compound	symmetry	system	theory	remark	result
interstitial H near the interface of amorphous SiO2 on β-Ga2O3(010)	-	0.6 Å into the amorphous SiO2 from interface 2, bonded to 1 O at charge +1, bonded to 1 Ga at charge -1, Fermi level at the VBM of β-Ga2O3, against H2 molecules	r²SCAN	one site in one model; not checked against measurements	formation energy for a defect charge of +1 -3.40 eV; formation energy for a defect charge of 0 1.58 eV; formation energy for a defect charge of -1 2.70 eV
C2/m β-Ga2O3 as a free-standing (100) film of 6 cation layers	-	indexed on a 12.2 × 3.0 × 5.8 Å cell, 2×1 cell, bare, doped with 2 N for O and 1 O vacancy per 35 Å² cell, dopants in the second cation layer	PBEsol on r2SCAN+rVV10 geometries	not checked against measurements	dissolution energy of N from NH3 with formation of H2O 2.255 eV per N; doping-induced change in the vacuum level difference (dopant-side surface minus opposite surface) -1.11 eV
Al(CH3)Cl* → Al(CH3)* + Cl* on Al/Cu-terminated θ-CuAl2(101)	-	-	RPBE//rev-vdW-DF2	this method puts whole depositions too far uphill	ΔE of reaction with adsorbates at infinite separation -0.06 eV
non-crystalline Al2O3 bearing 7.2 fluorine atoms per nm²	-	etch step *AlF + *O + HF(g) + HF(g) → *AlF-F + *O-H + HF(g) (HF splitting its H-F bond over AlF and O, with a second HF as the proton's relay), at a site with one Al, initially bonded to F at 1.78 Å and to O at 1.80, 1.88, 1.88 and 1.88 Å, 1.11 nm² cell	RPBE//r2SCAN+rVV10	not checked against measurements; a better way to the gas may need less; one patch of a glass that a learned potential made; one site of one small amorphous model; the surface is metastable, as it has a lower form	desorption energy E_des of the volatile product 0.39 eV
monoclinic HfO2	-	nearest-neighbor W_Hf–Si_Hf pair, charge 0, spin 1, about C1 symmetry, nucleus: O with 1 Si at 1.70 Å, 1 W at 2.36 Å and 2 Hf at 2.42 to 2.77 Å, 2.36 Å from the atom with the most spin	HSE	-	a_iso(¹⁷O) -12.3 MHz; uniaxial hyperfine constant b of the oxygen-17 nucleus (A∥ = a + 2b) -1.65 MHz; ¹⁷O quadrupolar coupling constant CQ -5.68 MHz; EFG asymmetry parameter η 0.39; Voronoi atomic spin population ρ 0.042 electrons; s-orbital spin population in the atom's PAW sphere 0.003 electrons
amorphous In-Ga-Zn-O (In:Ga:Zn = 3:2:1)	-	O atom (bonded to 1 In, 1 Ga and 1 Zn; 2.59 Å from the defect) at interstitial H (charge -1; as a hydroxyl; nearest metals Ga at 2.4 Å, In at 2.8 Å, Zn at 2.9 Å, Zn at 3.0 Å and Ga at 3.6 Å)	r²SCAN	not checked against measurements; a learned potential made the glass; it may ionize in a larger cell; metals trap two of the electrons, and in HSE06 such forms are almost never as stable as charge +1; includes a lasting rearrangement of the glass; without the cell's charged background, about 0.2 eV higher per unit of positive charge; with the core hole its sign may differ	initial-state oxygen 1s core-electron binding energy minus its mean value in the film without defects -0.20 eV; O 1s binding energy shift in the initial-state approximation, relative to the same atom without the defect -0.03 eV
bond-breaking step O3* → O2* + oxygen adatom on rhodium (111) with a preadsorbed CO density of 9.9 nm⁻²	-	supercell area of 1.01 nm²	rev-vdW-DF2	this method missed its lab check on clean surfaces' barriers	reverse barrier referenced to the products adsorbed separately 1.87 eV; energy of the activated complex relative to the reactant in the gas phase -2.09 eV
InP	F-43m	nitrogen on the phosphorus sublattice at the P-core 90° Shockley partial dislocation, Burgers vector 1/6⟨112⟩, line along ⟨110⟩, glide plane (111), core structure: glide set, with the double-period reconstruction, one defect per 16.7 Å of line	r²SCAN	-	shortest interatomic distance from N in the bulk crystal (charge state 0) 2.25 angstrom; q_Löwdin(N), bulk, defect charge 0 -0.81 e; ΔV_rel (bulk, q = 0) -25.2 Å3
conversion of adsorbed HCOOH to adsorbed CHOH plus adsorbed oxygen on Ru(10-15) covered beforehand by 1.2 DMBD per nm²	-	1.69 nm² cell, dmbd: 2,3-dimethylbutadiene	harmonic transition-state theory on r2SCAN+rVV10//rev-vdW-DF2	the same calculation in rev-vdW-DF2 missed its lab check on clean surfaces' barriers; an adsorbed state may be short-lived	200 °C forward rate constant, log10(k/s⁻¹) 4.4; 300 °C forward rate constant, log10(k/s⁻¹) 5.9; 400 °C forward rate constant, log10(k/s⁻¹) 7.0
an extra Ge atom in silicon-rich hydrogenated amorphous silicon nitride (SiN:H) with 13% H	-	charge 0, mean over cells	r2SCAN+rVV10 on r2SCAN geometries	not checked against measurements; the glass is a bond-switching model	migration barrier over 10 Å from the lowest-energy site 3.43 eV
gaseous ZnH(NiPr2)	-	name: (diisopropylamido)hydridozinc	binary-encounter-Bethe (BEB) theory on Hartree-Fock orbitals with an ωB97M-V threshold	this method missed its lab check	maximum total electron-impact ionization cross section 21.1 Å²
diamond (C)	-	Hg_C defect, charge -1, spin 1/2, about C3v symmetry, nucleus: Hg with 4 C at 1.92 to 1.96 Å, part of the defect, 1.96 Å from the atom with the most spin	DD-PBE0 on HSE06 geometries	-	Voronoi atomic spin population ρ 0.157 electrons
organosilicate glass (SiCOH) with one methyl group to three Si (modelled as Si30C10O55H30)	-	reaction Si-O + CH3OH → Si-OCH3 + H-O of one molecule with one Si-O bond, at one 1.64 Å bond picked as typical, with the attacked Si bonded to 3 O and 1 C, and the leaving O to 2 Si at an angle of 132° to the bond	rev-vdW-DF2 on r2SCAN+rVV10 geometries	barely checked against measurements; the glass is a bond-switching model; probably about 0.2 eV too low, to judge by coupled cluster on molecules	relative TS energy ΔETS (w.r.t. the gas-phase reactant and guest-free glass) 1.19 eV; barrier to reaction from the molecule's energetically most favourable state beside the bond 1.58 eV
alpha-quartz O2Si	-	nearest-neighbor Cu_i–Ge_Si pair, charge 0, spin 1/2, about C1 symmetry, nucleus: Cu with 2 O at 1.93 to 1.98 Å and 1 Ge at 2.33 Å, part of the defect and with the most spin	PBEsol on HSE06 geometries	not checked against measurements; this charge is never the stable one	nuclear quadrupole coupling constant e²qQ/h of ⁶³Cu 23.5 MHz
a-InZnO (In:Zn = 5:1)	-	O atom (bonded to 3 In; 3.18 Å from the defect) at interstitial H (charge +1; as a hydroxyl; nearest metals In at 2.5 Å, In at 2.6 Å, In at 2.7 Å, In at 2.8 Å and In at 3.2 Å)	LAK on r2SCAN geometries	such values missed their lab check; a learned potential made the glass	¹⁷O quadrupolar coupling constant C_Q 4.70 MHz
zinc blende AsGa	F-43m	nearest-neighbor H_i–V_As pair, magnetic moment 0 μB in charge state 0 and 1 μB in charge state -1, metastable configuration in charge states 0 and -1	r²SCAN	one charge is never the lowest (negative U); the carrier changes its orbital on the way; such barriers missed their lab check, and real ones can be far lower	classical e⁻ capture barrier (CCD curve crossing, q_initial = 0) 0.10 eV
a-GaZnO (Ga:Zn = 2:1)	-	Zn atom (bonded to 4 O; 3.34 Å from the defect) at an O vacancy holding one H (charge -1; as H on metal; the missing O was bonded to 2 Ga and 1 Zn; nearest metals Ga at 1.8 Å, Ga at 1.9 Å, Ga at 3.1 Å, Ga at 3.1 Å and Zn at 3.3 Å)	r²SCAN	not checked against measurements; a learned potential made the glass; metals trap two of the electrons; without the cell's charged background, about 0.2 eV higher per unit of positive charge; with the core hole its sign may differ	initial-state zinc 1s core-electron binding energy minus its mean value in the film without defects -0.43 eV; Zn 1s binding energy shift in the initial-state approximation, relative to the same atom without the defect 0.43 eV
gas-phase dissociative electron attachment e⁻ + SiMe3(tBu) → SiMe2(tBu)⁻ + CH3	-	-	CCSD(T)//ωB97X-D3(BJ)	not checked against measurements	Eth (thermochemical, 0 K) 2.88 eV
hexagonal La2O3	P-3m1	F on O's site next to Zr on La's site, in its lowest form at each charge	HSE	the supercell may bias an open shell's anisotropy; a charge isn't stable at this strain; not checked against measurements	(+1/0) charge transition level above the VBM at +2% biaxial strain in the (001) plane 4.484 eV
O interstitial in low-density amorphous InGaZnO4 (5.53 g/cm³)	-	site-averaged	DD-PBE0 + transition-state theory with r2SCAN prefactors	a learned potential made the glass; not checked against measurements; it may sooner change its charge at most sites; a lower hop is often missed	log10 of the O-O bond-switching rate per second to another O pair over the lowest barrier, charge 0, T = 100 °C -8.9; log10 of the O-O bond-switching rate per second to another O pair over the lowest barrier, charge 0, T = 250 °C -2.6; log10 of the O-O bond-switching rate per second to another O pair over the lowest barrier, charge 0, T = 400 °C 0.9
decomposition of CH3CH(CH3)NC(CH2)NCH(CH2)CH2* into CH3C(CH3)NC(CH2)NCH(CH2)CH2* and H* over Ni/Si-terminated NiSi(010) (lattice constants ordered b < a < c)	-	-	rev-vdW-DF2	this method missed its lab check	reaction barrier measured from the adsorbed reactant 1.01 eV
4H-CSi	-	nearest-neighbor F_i–Be_Si pair, most stable geometry for each charge state	HSE	the pair may not be bound; its two charges lie on unlike sites or axes; not checked against measurements	(1−/3−) level relative to the valence band maximum 2.80 eV; pressure dependence of the (-1/-3) level above EV, d(ET − EV)/dP 3 meV/GPa; ∂(E_CBM − ε(-1/-3))/∂P -1 meV/GPa
wurtzite GaN with Ca on 16.7% of the cation sites and Zr on 16.7% of the cation sites	-	(0001) film at -2% biaxial strain, one quasi-random Ga32Ca8Zr8N48 cell	r2SCAN+rVV10	-	mean Ga charge state from Bader partitioning, positive for electron loss 1.63 e; mean Ca charge state from Bader partitioning, positive for electron loss 1.44 e; mean Zr charge state from Bader partitioning, positive for electron loss 2.26 e; mean N charge state from Bader partitioning, positive for electron loss -1.70 e
2H-WS2 (space group P63/mmc) with Fe replacing 4.17% of the W atoms (7.7×10²⁰ cm⁻³)	-	bulk layered crystal, periodic array of neutral dopants, at the pristine r2SCAN+rVV10 lattice, dopant on a -6m2 site, spin-orbit coupling not included	TASK on r2SCAN+rVV10 geometries	not checked against measurements; another form is close in energy, and other methods may prefer it; the valence band edge is ill-defined	theoretical mean energy of the second-lowest majority-spin in-gap impurity band relative to the VBM 0.74 eV; theoretical lowest energy of the second-lowest majority-spin impurity band in the forbidden gap, measured from the valence-band maximum 0.61 eV; theoretical top of the second-lowest majority-spin impurity band in the gap above the valence band edge 0.79 eV; electron occupancy of the next-to-lowest majority-spin impurity band in the gap 0.0 %; fraction of the second-lowest majority-spin impurity band in the gap localized on Fe 5 %; contribution from atoms neighbouring the Fe impurity to the second-lowest-lying majority-spin defect band in the gap 13 %
a-GaZnO (Ga:Zn = 1:1)	-	O atom (bonded to 2 Ga and 1 Zn; 2.69 Å from the defect) at interstitial H (charge -1; as H on metal; nearest metals Zn at 1.7 Å, Ga at 1.8 Å, Zn at 3.1 Å, Zn at 3.2 Å and Ga at 3.2 Å)	HSE06 on r2SCAN geometries	such values missed their lab check; a learned potential made the glass; usually not the lowest form at this charge	¹⁷O quadrupolar coupling constant C_Q 4.60 MHz
Mo	Im-3m	randomly placed Zn atoms on Mo sites, 12.0 per 100 lattice sites	LDA on PBEsol geometries	-	density of states at the Fermi level 0.61 states/(eV atom)
gaseous SF5Br	-	name: bromopentafluorosulfur	G0W0@ωB97X-D3(BJ)//ωB97X-D3(BJ)	not checked against measurements	ionization energy of occupied level 10, counted from the highest, degenerate levels grouped 21.1 eV; ionization energy of occupied level 11, counted from the highest, degenerate levels grouped 21.8 eV; ionization energy of occupied level 12, counted from the highest, degenerate levels grouped 25.2 eV; ionization energy of occupied level 13, counted from the highest, degenerate levels grouped 26.9 eV; ionization energy of occupied level 14, counted from the highest, degenerate levels grouped 38.1 eV; ionization energy of occupied level 15, counted from the highest, degenerate levels grouped 39.3 eV
all-amorphous Al2O3-on-In3GaZn2O8 stack	-	O atom (bonded to 2 Al at 1.73 to 1.74 Å with an angle of 138°; 4.9 Å from the defect's centre; 1.8 Å into the amorphous Al2O3 from the interface) at an O vacancy (charge +2; 2.8 Å into the amorphous In3GaZn2O8 from the interface) in a stack	PBEsol ΔSCF on HSE06 geometries	atoms' shifts narrowly missed their lab check; one small model of the interface; includes a wider rearrangement of the stack; atoms move off their sites	O 1s BE shift (reference: mean peak position inside the amorphous Al2O3, defect absent) -0.46 eV; initial-state O 1s CLS vs. the mean line of the defect-free a-Al2O3 interior -0.10 eV; O 1s CLS, screening part (ref. mean line inside defect-free a-Al2O3) -0.36 eV
first transition state in the aqueous cleavage of the Si-N bond of Si(OSiH3)2(NH2)-NHSiH3 (a cluster model of silicon oxynitride) by HF with HCl	-	3 further explicit waters, etchant at 1 mol/L, its parts already together, associative path; at this point: Si-F forms and H transfer	B3LYP-D4/C-PCM	-	Si–N_LG distance (LG: leaving group) 1.686 angstrom; modulus of the imaginary frequency ωi 123 cm-1; forming Si–F bond distance 2.404 angstrom; attack angle relative to the bond to the leaving group 79 deg
a single Co adatom on two layers of pseudomorphic Ti on Ta(110)	-	-	transition-state theory on RPBE with PBEsol's prefactor	not checked against measurements; functionals disagree on its spin; the added element's arrangement is assumed	rate constant k_hop(25 °C) per path, easiest direction 6.8e+07 s⁻¹; rate constant k_hop(100 °C) per path, easiest direction 5.6e+08 s⁻¹; rate constant k_hop(250 °C) per path, easiest direction 6.1e+09 s⁻¹; rate constant k_hop(400 °C) per path, easiest direction 2.3e+10 s⁻¹
the reaction Ni(CH3CH(CH2)CH3)Cl* + H* → NiCl* + CH3CH(CH3)CH3* on Al-terminated NiAl(100)	-	-	rev-vdW-DF2	-	length of the breaking Ni-C bond in the transition state 2.07 angstrom; C–H distance in the transition state, forming bond 1.62 angstrom; magnitude of the imaginary vibrational wavenumber at the saddle point, slab kept rigid 902 cm-1; net QTAIM charge on the adsorbate in the transition state -2.08 e; ZPE correction to Ea,fwd 0.05 eV
wurtzite AlN	-	nearest-neighbor V_Al–Zn_Al pair, total magnetic moment 3 μB for q = +1 and 2 μB for q = 0	r²SCAN	the same atoms are lower as another defect; the spin is unsure; may be a broken-symmetry spin state; from an extrapolated curve; such values missed their lab check	Franck–Condon shift dFC in charge state +1, from the geometry of charge state 0 0.41 eV; Huang–Rhys S of the final charge state +1 after a vertical transition at the geometry of charge state 0 6.9